First-principles data

Si dangling bond back-bonded to two C and one O near the SiO2/3C-SiC(001) interface, 0.7 Å into the 3C-SiC from interface 1 by HSE06 (remark: one site in one model; one charge is only metastable; this method failed its lab check) → transition level above valence band of 3C-SiC (0/-1) 2.89 eV